## (2×2)-O_hcp/Ru(0001) at θ_O = 0.25, surface Ru atom (bonded to O and 9 Ru, and to 2 O of the adsorbate; 1.0 Å below the adsorbate-free surface's top heavy atom) beside reacted RuO4 (split into O2Ru (on Ru) and 2 × O (on Ru)), at a coverage of 0.99/nm²
r²SCAN+rVV10 results
remark: other products may be lower
Ru-O bond distance: 2.03 Å
smallest bond length d(Ru–Ru): 2.68 Å
largest bond length d(Ru–Ru): 2.79 Å
Ru–O bond length to the adsorbate: 2.04 Å